Computed values

When monoclinic La$_{23}$MoO$_{26}$(O$_2$)$_{11}$ (space group Pm, #6) is calculated with DFT-r2SCAN, the enthalpy of formation is -3.09 eV/atom.
When orthorhombic RbGa$_2$AlF$_8$ (space group Cmme, #67) is calculated with r²SCAN+rVV10, the crystallographic density D$_x$ is 4.13 g cm⁻³, the E$_{compound}$ − E$_{competing}$ phases is 54 meV atom⁻¹ and the atomisation energy per atom is 4.59 eV/atom.
When the (0001) surface of WSiP3 (space group R3m) is calculated with DFT-r2SCAN, the ionization potential is 5.14 eV.
When orthorhombic gallia (space group Pnma, #62) is calculated with r²SCAN+rVV10, the enthalpy of formation is -2.15 eV/atom. As measured, Ga2O3 (monoclinic, C2/m) has a formation enthalpy of -1089.1 kJ/mol (298 K).
We ran DFT-r2SCAN on a neutral calcium vacancy in trigonal Ca$_2$AgZn$_3$As$_4$ (space group P$\bar{3}$m1, #164) and found that its total magnetic moment difference (cell with one vacancy minus perfect cell) is 0.00 Bohr magnetons.
We ran r²SCAN+rVV10 on monoclinic Cs$_4$AsCl$_3$(100) surface (space group P2$_1$, #4) and found that its specific surface energy is 0.17 J m⁻².
When orthorhombic barium tantalum oxynitride (space group Cmc2$_1$, #36) is calculated with r²SCAN+rVV10, the magnetization M is 0.00 μB per atom.
We ran DFT-r2SCAN on tetragonal indium(III) nitride (space group P4$_2$/mnm, #136) and found that its incompressibility is 130 GPa. In experiments on InN (wurtzite, P63mc), the bulk modulus is 125 GPa (X-ray diffraction).